{"compound": "SSbSiTe2", "space_group": "P1", "method": "HSE06+D3(BJ)", "photon energy at which the absorption coefficient reaches 10 μm⁻¹ [eV]": 1.812, "R(589 nm) [%]": 44.71, "refractive index at 589 nm": 4.724, "extinction coefficient at 589 nm": 1.188, "refractive index at 193 nm": 1.635, "extinction coefficient at 193 nm": 1.916}
{"compound": "Au4Ga2InMgY8", "space_group": "P2/m", "method": "PBEsol", "atomic volume [Å^3/atom]": 23.3}